First-principles data

Compound	Symmetry	Method	Average nearest-neighbor distance at the 7-coordinate Ca site [Å]
Ca<sub>4</sub>SeS<sub>5</sub>	Cm	r2SCAN meta-GGA	2.952